Q: What does r2SCAN+D3(BJ)-ATM give for Cs6KRbBr4I4 [C2/m] (remark: doubtful: it includes the strain energy of another functional's geometry)?
A: The excess enthalpy over a mechanical mixture of R-3m Cs3RbBr2I2 and R-3m Cs3KBr2I2 is 0.368 meV atom⁻¹.